## hydroxylated α-Al2O3(0001), with 15.3 bridging OH per nm², C atom (in a molecule with no bond to the surface; bonded to 3 H and C) of intact adsorbed acetic acid, coverage 0.73 per nm²
r2SCAN ΔSCF on r2SCAN+rVV10 geometries results
C 1s BE (vs. E_vac of the adsorbate-free surface, one-point calibration to experiment): 290.40 eV

## a-Si3N4 with 4.3 NH2 sites and 4.3 NH sites per nm² of surface, Hf atom (in Cl3Hf; bonded to 3 Cl, and to 3 N of the surface) of the adsorbed product of the step N-H* + HfCl4 → N-HfCl3* + HCl, coverage 0.86 per nm²
r2SCAN ΔSCF on r2SCAN+rVV10 geometries results
remark: its lab check passed, but had no case like this; one small patch, and a learned potential made the glass; the surface is metastable, as it has a lower form; its calibration, in a metal, may not carry over; the product may have lower forms; less sure, as electrons probably drifted into a level that the hole pulls down; less sure for a transition metal in a compound
Hf 4f7/2 BE (vs. E_vac of the adsorbate-free surface, one-point calibration to experiment): 20.84 eV

## amorphous SiO2 with 4.1 OH per nm², reaction O-H* + SiH3(NiPr2) → O-SiH2(NiPr2)* + H2 (SiH3(NiPr2) = (diisopropylamino)silane), 1.45 nm² cell, gas at 10 Pa
transition-state theory on rev-vdW-DF2//r2SCAN+rVV10 results
remark: this method missed its lab check on sticking probabilities; one patch of a glass that a learned potential made; the adsorbed and transition states count from slightly different forms of the surface; the slab has a lower form; with estimated vibrations
log10 of the forward rate constant from the adsorbed state (s⁻¹) at 250 °C: -2.9

## a-Ga-Zn-O (cation ratio Ga:Zn = 1:5), O atom (neighbours Zn at 1.83 Å (which has 4 O), Zn at 1.90 Å (4 O), Zn at 1.90 Å (4 O); 3.15 Å from the defect) at an O vacancy (charge 0; the missing O was bonded to 4 Zn; nearest metals Zn at 1.4 Å, Zn at 1.9 Å, Zn at 1.9 Å, Ga at 3.3 Å and Zn at 3.5 Å)
LAK on r2SCAN geometries results
remark: such values missed their lab check; a learned potential made the glass
¹⁷O quadrupole coupling constant (C_Q): 4.13 MHz
asymmetry parameter η of the electric field gradient tensor: 0.45

## SiH2I2* → SiH2I* + I* on the Si/Ti-terminated C54-TiSi2(131) surface (lattice parameters a < b < c)
optB88-vdW//rev-vdW-DF2 results
remark: the same calculation in rev-vdW-DF2 missed its lab check; it probably has a faster way to split
transition-state level on the energy profile, with the gas-phase reactant as zero: -2.18 eV

## the gas-phase reaction GeH3(CF3) → GeH2 + CHF3
transition-state theory on ωB97M-V//PBE0-D3(BJ) results
remark: not checked against measurements
base-10 logarithm of the high-pressure limiting rate constant (in s⁻¹) at 200 °C: -15.0
base-10 logarithm of the high-pressure limiting rate constant (in s⁻¹) at 300 °C: -10.0
base-10 logarithm of the high-pressure limiting rate constant (in s⁻¹) at 400 °C: -6.4

## amorphous multicomponent oxide with In, Ga and Zn cations in a mole ratio of 2:3:1, O atom (neighbours Ga at 1.85 Å (which has 4 O), Ga at 1.86 Å (4 O), In at 2.13 Å (5 O); 3.92 Å from the defect) at an O vacancy (charge 0; the missing O was bonded to 1 In and 3 Ga; nearest metals In at 1.8 Å, Ga at 2.0 Å, Ga at 2.3 Å, Ga at 2.3 Å and Zn at 3.5 Å)
DFT-r2SCAN results
remark: not checked against measurements; a learned potential made the glass; with the core hole its sign may differ
initial-state O 1s core-level binding energy shift relative to the O average in the defect-free film: 0.23 eV
O 1s binding energy shift without final-state effects, relative to the same atom in the absence of the defect: 0.70 eV

## a-InGaZnO4 (cooling rate 270 K/ps), O atom (bonded to 2 In and 1 Zn at 1.95 to 2.07 Å), defect-free, quenched sample 3
r2SCAN with semicore states results
remark: such values missed their lab check; a learned potential made the glass
¹⁷O quadrupole coupling constant (C_Q): -4.90 MHz

## dissociation of adsorbed CHCHCHCHCCHC into adsorbed CCHCHCHCCHC and H on Ir(111)
harmonic transition-state theory on r2SCAN+rVV10//rev-vdW-DF2 results
remark: the same calculation in rev-vdW-DF2 missed its lab check on barriers
log10 k_fwd (s⁻¹) at 200 °C: 9.6
log10 k_fwd (s⁻¹) at 300 °C: 10.2
log10 k_fwd (s⁻¹) at 400 °C: 10.7
base-10 logarithm of the per-site reverse rate constant in s⁻¹ at 300 °C and unit coverages: 6.9

## gaseous GeF4(NMe3), name: tetrafluoro(trimethylamine)germanium
binary-encounter-Bethe (BEB) theory on Hartree-Fock orbitals with an ωB97M-V threshold results
remark: not checked against measurements
total electron-impact ionization cross section at 12 eV: 0.0402 Å²
total electron-impact ionization cross section at 15 eV: 0.271 Å²
total electron-impact ionization cross section at 20 eV: 2.27 Å²
total electron-impact ionization cross section at 30 eV: 7.27 Å²
total electron-impact ionization cross section at 50 eV: 12.5 Å²
total electron-impact ionization cross section at 70 eV: 14.5 Å²

## amorphous multicomponent oxide with In, Ga and Zn cations in a mole ratio of 1:2:1, O atom (neighbours In at 2.05 Å (which has 5 O), In at 2.09 Å (6 O), Zn at 2.10 Å (4 O), In at 2.56 Å (5 O); 2.44 Å from the defect) at interstitial H (charge -1; as H on metal; nearest metals Zn at 1.7 Å, In at 2.0 Å, In at 2.6 Å, Zn at 3.0 Å and Ga at 3.1 Å)
LAK on r2SCAN geometries results
remark: such values missed their lab check; a learned potential made the glass; usually not the lowest form at this charge
¹⁷O quadrupole coupling constant (C_Q): -2.58 MHz
asymmetry parameter η of the electric field gradient tensor: 0.51

## gaseous WOF⁺, triplet, cation of: fluorooxotungsten
ωB97X-D3(BJ) results
harmonic wavenumber of normal mode 1 of 3 in order of increasing frequency: 235 cm-1
harmonic wavenumber of normal mode 2 of 3 in order of increasing frequency: 759 cm-1
harmonic wavenumber of normal mode 3 of 3 in order of increasing frequency: 1157 cm-1

## breakup of surface-bound CCCC into adsorbed CCC and a C adatom on the aluminum-terminated (110) face of gamma-phase TiAl
RPBE//rev-vdW-DF2 results
remark: not checked against measurements
ΔE_r (each adsorbed species calculated separately): -0.59 eV

## Al (Fm-3m), free-standing 0.55 nm diameter [100] nanowire, 6 atoms per repeat
DFT-r2SCAN results
remark: partly reconstructed from the ideal cut
Fermi-level DOS per atom: 0.322 states/(eV atom)

## ferroelectric lithium metaniobate (R3c, #161), Ge_Nb
r2SCAN with HSE06 band edges results
remark: a further charge may be stable; this method missed its lab check
most positive stable charge state: 3 e
lowest charge state that is stable: -1 e

## gaseous ozone (O3), O atom (bonded to 2 O), isolated molecule
r2SCAN ΔSCF on r2SCAN+rVV10 geometries results
O 1s binding energy (referenced to the vacuum level, calibrated to one measured line): 547.30 eV
XPS chemical shift of O 1s vs. O bonded to 2 H in H2O(g): 7.40 eV
O 1s BE shift, initial-state part (reference: O bonded to 2 H in gas-phase H2O): 8.18 eV
final-state term of ΔBE(O 1s) vs. gas-phase H2O (reference O bonded to 2 H): -0.78 eV

## pristine NiSi(010) in the Pnma setting with b as the smallest lattice parameter, O atom (in OH; bonded to H, and to Si of the surface) of reacted CF3COOH (split into OH (on Si) and C2F3O (on Ni and Si)), coverage 0.89 per nm²
r2SCAN ΔSCF on r2SCAN+rVV10 geometries results
remark: not checked against measurements; the thin slab distorts; the surface is metastable, as it has a lower form; other products may be lower
binding-energy shift ΔE_b of the O 1s photoemission peak after adding the work function of the surface without adsorbates, taking O attached to H and C in gas-phase CF3COOH as zero: -5.38 eV
initial-state part of the O 1s shift (relative to O bonded to H and C in gaseous CF3COOH, after adding the adsorbate-free surface's work function): -2.19 eV
final-state (screening) part of the O 1s shift (relative to O bonded to H and C in gaseous CF3COOH, after adding the adsorbate-free surface's work function): -3.19 eV

## Si vacancy with added 2 H near the interface of SiO2 on the polar faces of 4H-SiC, 3.2 Å into the 4H-SiC from interface 1, the Si face, (0001), of 4H-SiC against SiO2
DFT-HSE06 results
remark: one site in one model; a broken-symmetry spin state; this method missed its lab check
thermodynamic charge-state transition energy (0/-1) measured from the valence band top of 4H-SiC: 1.38 eV

## uncovered (0001) face of ruthenium, surface Ru atom (bonded to 9 Ru, and to C of the adsorbate; level with the adsorbate-free surface's top heavy atom) beside intact adsorbed HCHO, coverage 0.99 per nm²
r2SCAN on r2SCAN+rVV10 geometries results
Bader atomic charge q(Ru) in the electronic ground state: 0.07 e
atoms-in-molecules (AIM) charge on Ru with the core vacancy present and its charge counted: -0.25 e

## tungsten monocarbide (P-6m2, #187), randomly distributed B_C substitutional defects, 2.9 per 100 lattice sites, or 6% of the C sites
DFT-PBEsol results
density ρ: 15.7 g/cm3
(V − V_perfect)/V_perfect at equal number of lattice sites (uncertainty ≥ 0.5 pp): 0.4 %

## hafnium zirconate (Pc, #7), V_Zr–H_i center, polar orthorhombic phase, Hf and Zr in alternate (001) planes, charge -3, atom: Hf with 7 O at 1.99 to 2.29 Å, 3.4 Å from the defect
DFT-r2SCAN results
ground-state q_Bader(Hf): 2.63 e
change in Hf Bader charge relative to the perfect crystal: -0.03 e

## reaction AlH(EtCp)* → Al(EtCp)* + H* on Al-terminated RuAl(100)
r2SCAN+rVV10//rev-vdW-DF2 results
remark: the same calculation in rev-vdW-DF2 missed its lab check
reaction barrier measured from the adsorbed reactant: 0.89 eV

## cobalt disilicide, (110) facet, fluorite structure, unreconstructed, terrace ending in a whole Si-Co-Si layer, vicinal to (111), second lowest-energy edge termination in PBEsol at midway chemical potentials, whose least coordinated atom is Si with 3 neighbours, with 1 more Si atom per period than the crystal and its terraces would have
DFT-PBEsol results
remark: not checked against measurements
workfunction: 4.94 eV

## O vacancy in the vicinity of the a-InGaZnO4/a-Al2O3 interface, 2.5 Å into the amorphous InGaZnO4 from interface 2, at a site bonded to 1 Ga + 2 In + 1 Zn, Fermi level at the VBM of amorphous InGaZnO4, against O2 molecules
HISS results
remark: one site in one model; not converged with the cell's size; not checked against measurements
defect formation energy in charge state 0: 3.65 eV

## Si40C44H60 model of a-SiC:H at 42 at% H, reaction Si-Si + HCl → Si-Cl + H-Si of one molecule with one Si-Si bond, at one 2.4 Å bond picked for a low transition state, with the attacked Si bonded to 3 C and 1 Si, and the leaving Si to 3 C and 1 Si at angles of 96°, 101° and 118° to the bond
r2SCAN+rVV10 results
remark: this method missed its lab check on reaction energies; the glass is a bond-switching model; other bonds change too
energy of reaction from the separated gas molecule and glass, negative when energetically favored: -0.36 eV

## amorphous multicomponent oxide with In, Ga and Zn cations in a mole ratio of 3:1:2, O atom (bonded to 1 In and 3 Zn; 3.25 Å from the defect) at interstitial H (charge -1; as a hydroxyl; nearest metals Ga at 2.3 Å, In at 2.7 Å, In at 2.7 Å, Zn at 3.1 Å and In at 3.2 Å)
DFT-r2SCAN results
remark: such values missed their lab check; a learned potential made the glass; metals trap two of the electrons, and in HSE06 such forms are almost never as stable as charge +1; includes a lasting rearrangement of the glass
¹⁷O quadrupole coupling constant (C_Q): 2.69 MHz
asymmetry parameter η of the electric field gradient tensor: 0.31

## electron-impact ion-pair formation from gas-phase TeCl(NH2) giving Te(NH2)⁺ and Cl⁻
CCSD(T)//ωB97X-D3(BJ) results
remark: not checked against measurements; a ground state's spin is unsure
minimum energy thermochemically required for the reaction at 0 K: 7.36 eV

## the gas-phase dissociative ionization e⁻ + SnCl(OEt) → SnCl⁺ + OEt + 2 e⁻
r2SCAN-D4//ωB97X-D3(BJ) results
remark: not checked against measurements; a structure keeps a stray imaginary mode
minimum energy thermochemically required for the reaction at 0 K: 10.53 eV

## ruthenium monosilicide (Pm-3m, #221), Si_Ru
LAK + defect scattering theory results
remark: not checked against measurements; may not be converged with the cell's size
residual resistivity increase per at.% of defects, dilute limit: 6.10 μΩ cm per at.%

## RhMoP (Pnma, #62), r2SCAN structure, axes b < a < c
DFT-r2SCAN results
resistivity–mean free path product for transport along a, constant-λ approximation: 34.4 ×10⁻¹⁶ Ω m²
ρ₀λ product along b (constant mean free path approximation): 17.2 ×10⁻¹⁶ Ω m²
(ρ₀λ)_c, constant mean free path: 43.8 ×10⁻¹⁶ Ω m²
ρ·λ (constant-MFP model, with ρ taken as 3/Tr σ): 27.3 ×10⁻¹⁶ Ω m²

## isolated neutral Kr–Pd atom pair, lowest electronic state found, spin-unrestricted
scalar-relativistic ωB97M-V results
remark: unlike r2SCAN's
2M_S at R = 0.4 Å: 2

## loss of one F atom from adsorbed TiNF3 to the N/Ti-terminated TiN(100) surface, leaving TiNF2* and F*
rev-vdW-DF2 results
remark: this method missed its lab check
reaction barrier measured from the adsorbed reactant: 1.40 eV